Calculated properties

compound	space group	method	remark	result
Sr2ZnBiSb	Cmc21	r2SCAN+rVV10 and r2SCAN	signs depend on the cell's orientation	piezoelectric polarisation per unit strain, e15 -0.07 C m⁻²; piezoelectric polarisation per unit strain, e24 -0.22 C m⁻²; piezoelectric polarisation per unit strain, e31 -0.22 C m⁻²; piezoelectric polarisation per unit strain, e32 -0.59 C m⁻²; piezoelectric polarisation per unit strain, e33 1.08 C m⁻²
double perovskite Ca3OsO6	-	PBEsol+U	-	max. polar LO freq. 683 cm⁻¹